DFT results

| compound | space group | method | result |
|---|---|---|---|
| Hf5ZnB8 | Pmma, #51 | r²SCAN | enthalpy of formation -0.95 eV per atom |
| Fm-3m MgS(100)/Pca21 HfO2(100) junction | - | r²SCAN+rVV10 with HSE06 band edges | hole barrier from the film into the substrate 2.11 eV; electron barrier from the substrate into the film -0.0977 eV |